compound  space group  method  remark  result  experiment
Zr4CN  #65  HSE06  -  electronic density of states near the Fermi level (within about 0.2 eV) 0.427 states/eV per atom  -
CuTa4  #69  r²SCAN  -  electronic density of states near the Fermi level (within about 0.2 eV) 0.982 states/eV per atom  -
SnGeSi6  #146  HSE06  -  electronic density of states near the Fermi level (within about 0.2 eV) 0.073 states/eV per atom  -
MnPt  #221  LAK  not the ground state  electronic density of states near the Fermi level (within about 0.2 eV) 0.452 states/eV per atom; Fermi velocity averaged over the Fermi surface 7.113 10⁵ m/s; spin polarisation in the vicinity of the Fermi level -36.18 %; largest single-site spin moment (m_max) 4.150 Bohr magnetons  MnPt (tetragonal, P4/mmm): ordered moment = 4.3 μB (for Mn, 290 K)